Computed values

BiCuS$_{2}$ in Fdd2 by PBEsol (remark: doubtful: the gap is so narrow that the bands may be crossed or inverted) => calculated direct band gap 0.520 eV [experiment: BiCuS2 (Pnma): band gap = 1.65 eV (approximate value)]
Y2PdGa2 in C2/m, (010) surface, 6.4 Å film by r²SCAN => average nearest-neighbour interatomic distance 2.711 angstrom, film thickness t from the outermost nuclear positions 4.698 angstrom, shortest interatomic distance 2.489 angstrom
GaAlLi$_{2}$Te$_{4}$ in I$\bar{4}$ by PBEsol => ΔH$_{f}$ -0.6 eV per atom
PtNb2Te6 in C2/m, Zr substituting for Nb, 1 in 10 by rVV10 => near-Fermi-level density of states (DOS, window half-width ≈ 0.4 eV) 0.361 states/eV per atom
LaLu3Ni4Sn2 in Amm2 by PET-OMat-S (machine-learned potential) => K$_{0}$ 85 GPa
AlYGe in I4/mmm, cadmium substituting for aluminum (Cd$_{Al}$), sublattice concentration 1/10 by r²SCAN => unit-cell parameter a 4.121 angstrom, length of lattice vector c 14.48 angstrom, mean dopant-site bond length (CN = 12) 2.992 angstrom, volumetric strain based on volume per atom 1.041 %
La2AgSi in P21/m by r²SCAN => near-Fermi-level density of states (DOS, window half-width ≈ 0.4 eV) 0.909 states/eV per atom
AlIn$_{4}$P$_{2}$Sb$_{3}$(100) slab in C2, 9.7 Å thick by r²SCAN => surface energy per unit area 0.7 J/m^2
Al$_{2}$Y$_{6}$C(111) slab in Fm$\bar{3}$m, 22.1 Å thick by LDA (remark: doubtful: it includes the strain energy of another functional's geometry) => surface energy per unit area 1.2 J/m^2
Na2H4AlO4Cl in P4/nmm, neutral Cl interstitial, 48-atom cell by PBEsol => largest displacement magnitude among host-lattice atoms 1.192 angstrom
Pt$_{4}$TiSe$_{10}$ in P$\bar{3}$m1, bismuth substituting for platinum (Bi$_{Pt}$) (site 1 of 2), sublattice concentration 1/12 by rVV10 => near-Fermi-level density of states (DOS, window half-width ≈ 0.4 eV) 0.348 states/eV per atom
L12 Ir$_{3}$Sc, neutral scandium on the iridium site (Sc$_{Ir}$), simulation box of 32 atoms by r²SCAN => mean radial shift ⟨Δr⟩ of the defect's first neighbours (negative if inward) 0.046 angstrom, largest displacement magnitude among host-lattice atoms 0.119 angstrom
Zr$_{4}$HfCN$_{4}$ in I4mm, arsenic substituting for nitrogen (As$_{N}$) (site 2 of 4), sublattice concentration 1/20 by HSE06 => ΔE$_{sub}$ 4.5 eV
Ni$_{2}$Pt$_{3}$Fe$_{4}$Mn in C2/m, copper substituting for nickel (Cu$_{Ni}$), sublattice concentration 1/6 by r²SCAN => near-Fermi-level density of states (DOS, window half-width ≈ 0.4 eV) 0.595 states/eV per atom, DOS spin polarization near E$_{F}$ -54.83 %, M$_{tot}$ per cell 55.59 Bohr magnetons, maximum site-projected spin moment 3.813 Bohr magnetons
YFrO$_{2}$ in P6$_{3}$/mmc, neutral oxygen self-interstitial (O$_{i}$), simulation box of 32 atoms by RS-DDH => calculated E$_{LUMO}$ − E$_{HOMO}$ 2.281 eV, M$_{tot}$ per cell 2 Bohr magnetons, maximum site-projected spin moment 0.951 Bohr magnetons
RuPdGaAl in F-43m, Si substituting for Ga, 1 in 8 by HSE06 => near-Fermi-level density of states (DOS, window half-width ≈ 0.4 eV) 0.321 states/eV per atom
Al$_{2}$InAs$_{3}$ in Cmc2$_{1}$, neutral aluminum on the arsenic site (Al$_{As}$) (next to 2 Al and 2 In), simulation box of 36 atoms by r²SCAN => mean radial shift ⟨Δr⟩ of the defect's first neighbours (negative if inward) 0.066 angstrom, largest displacement magnitude among host-lattice atoms 0.159 angstrom
Sn$_{5}$GeSe$_{6}$(010) slab in C2/m, 18.7 Å thick by HSE06 => electron affinity χ 4.2 eV
AuCuAg$_{7}$ in Cm by r²SCAN => near-Fermi-level density of states (DOS, window half-width ≈ 0.4 eV) 0.254 states/eV per atom, excess enthalpy over a mechanical mixture of C2/m Ag$_{7}$Cu$_{2}$ and C2/m Ag$_{7}$Au$_{2}$ 0.418 meV atom⁻¹
SrZnSn2 in P21/m, (010) surface, 6.8 Å film by HSE06 => calculated bandgap 0.0 eV
CoYSi in P4/nmm, hafnium substituting for yttrium (Hf$_{Y}$), sublattice concentration 1/8 by HSE06 => ΔE$_{sub}$ 0.5 eV
zinc-blende MgSe, germanium substituting for magnesium (Ge$_{Mg}$), sublattice concentration 1/27 by r²SCAN+rVV10 => ΔE$_{sub}$ 3.5 eV
Nb$_{6}$Mg$_{3}$O$_{11}$ in P$\bar{3}$m1, tantalum substituting for niobium (Ta$_{Nb}$), sublattice concentration 1/12 by SevenNet-l3i5+D3(BJ) (machine-learned potential) => ΔE$_{sub}$ -0.2 eV
VTa$_{2}$Si$_{2}$ in P4/mbm, chromium substituting for vanadium (Cr$_{V}$), sublattice concentration 1/6 by revTPSS (remark: doubtful) => near-Fermi-level density of states (DOS, window half-width ≈ 0.4 eV) 0.603 states/eV per atom, DOS spin polarization near E$_{F}$ 3.99 %, M$_{tot}$ per cell 3.133 Bohr magnetons, maximum site-projected spin moment 2.198 Bohr magnetons
HgMg$_{2}$Se$_{3}$(010) slab in Cc, 19.1 Å thick by MVS => electron affinity χ 3.9 eV
Zn$_{2}$Cd$_{3}$Se$_{2}$Te$_{3}$(11$\bar{2}$0) slab in R3m, 6.5 Å thick by r²SCAN => VBM depth below vacuum 5.6 eV
NbNiGe in I4/mmm by PET-OMat-S (machine-learned potential) => single-crystal elastic constant C44 82.06 GPa, Poisson's ratio (Hill) 0.292, longitudinal wave velocity of the polycrystalline aggregate 5.866 km s⁻¹, transverse acoustic velocity v$_{T}$ in polycrystalline form 3.181 km s⁻¹, Debye temperature (elastic) 432.8 K
SnGaMg$_{14}$ in P$\bar{6}$m2, neutral magnesium self-interstitial (Mg$_{i}$), simulation box of 32 atoms by HSE06 => near-Fermi-level density of states (DOS, window half-width ≈ 0.4 eV) 0.345 states/eV per atom
Cu$_{2}$Ag(110) slab in I4/mmm, 9.6 Å thick by vdW-DF-C09 => work function Φ 4.4 eV
lautite (CuAsS) in Pnma, (110) face, 5.3 Å thick by PBEsol => calculated bandgap 0.5 eV
Ti$_{2}$Si$_{3}$Nb$_{2}$C$_{7}$ in Cm, tungsten substituting for niobium (W$_{Nb}$) (site 2 of 2), sublattice concentration 1/6 by HSE06 (remark: doubtful: it includes the strain energy of another functional's geometry) => ΔE$_{sub}$ 1.1 eV
VLuO$_{3}$(001) slab in Pnma, 10.3 Å thick by r²SCAN => calculated bandgap 0.0 eV